First-principles data

* La$_5$Si$_3$O (I4/mcm, #140): r²SCAN (remark: has imaginary modes) maximum imaginary frequency in the phonon spectrum (given as negative) -48 cm^-1, high-frequency edge of the phonon DOS 344 cm^-1
* Ta$_2$NbO$_7$F (Cmmm, #65): r²SCAN (remark: has imaginary modes) maximum imaginary frequency in the phonon spectrum (given as negative) -193 cm^-1, high-frequency edge of the phonon DOS 985 cm^-1, zone-center wavenumber ν$_{LO}$ of the highest longitudinal mode 962 cm^-1
* 2H-BaMnO3 (P63/mmc): r2SCAN+U (remark: has imaginary modes) maximum imaginary frequency in the phonon spectrum (given as negative) -28 cm^-1, high-frequency edge of the phonon DOS 687 cm^-1, zone-center wavenumber ν$_{LO}$ of the highest longitudinal mode 676 cm^-1
* AgNbO(SeO$_3$)$_2$ (Cmcm, #63): r2SCAN+rVV10 (remark: has imaginary modes) maximum imaginary frequency in the phonon spectrum (given as negative) -112 cm^-1, high-frequency edge of the phonon DOS 915 cm^-1
* Ba2Eu2Cu2Ti2O11 (P4/mmm): r²SCAN (remark: has imaginary modes) maximum imaginary frequency in the phonon spectrum (given as negative) -140 cm^-1
* BaSb$_2$Xe$_5$F$_{22}$ (Fmmm, #69): r²SCAN (remark: has imaginary modes) maximum imaginary frequency in the phonon spectrum (given as negative) -18 cm^-1, high-frequency edge of the phonon DOS 674 cm^-1, zone-center wavenumber ν$_{LO}$ of the highest longitudinal mode 674 cm^-1
* ZnP$_4$ (zinc tetraphosphide) (P2$_1$/c, #14): r²SCAN (remark: has imaginary modes) maximum imaginary frequency in the phonon spectrum (given as negative) -27 cm^-1, high-frequency edge of the phonon DOS 494 cm^-1
* Ca10V6O25 (P-6): r²SCAN (remark: has imaginary modes) maximum imaginary frequency in the phonon spectrum (given as negative) -20 cm^-1, high-frequency edge of the phonon DOS 956 cm^-1
* Sr₂MnWO₆ (C2/m): r2SCAN+U (remark: has imaginary modes) maximum imaginary frequency in the phonon spectrum (given as negative) -63 cm^-1, high-frequency edge of the phonon DOS 823 cm^-1
* Sr$_3$Ti$_2$RuO$_9$ (P$\bar{3}$m1, #164): r²SCAN (remark: has imaginary modes) maximum imaginary frequency in the phonon spectrum (given as negative) -57 cm^-1
* AgGe$_2$BO$_6$ (C2/c, #15): r²SCAN (remark: has imaginary modes) maximum imaginary frequency in the phonon spectrum (given as negative) -33 cm^-1, high-frequency edge of the phonon DOS 1098 cm^-1, zone-center wavenumber ν$_{LO}$ of the highest longitudinal mode 1098 cm^-1
* InTaF6 (R-3m): r²SCAN (remark: has imaginary modes) maximum imaginary frequency in the phonon spectrum (given as negative) -45 cm^-1, high-frequency edge of the phonon DOS 686 cm^-1